Calculated properties

## thermal ALD of TiSi2 on Si-terminated C49-TiSi2(021) (axes a < c < b) from Ti(N(CH3)2)2Cl2, then Si2H6, doses: 10 Pa for 2 s then 100 Pa for 10 s, with 5 s purges
a mean-field microkinetic model on rev-vdW-DF2 (worse than guessing on published processes) results
remark: this model missed its lab check; growth from the precursor alone may be false; the model has no sink for the precursor's carbon, so any that stays limits growth; some by-products' volatility is assumed; no growth of TiSi2, with solid Si3N4 favoured; that may be false, as this functional puts deposition too far uphill
net Si growth per cycle (100 °C): 0.00 atoms/nm²
net Ti growth per cycle (100 °C): 0.00 atoms/nm²
net Si growth per cycle (200 °C): 0.00 atoms/nm²
net Ti growth per cycle (200 °C): 0.00 atoms/nm²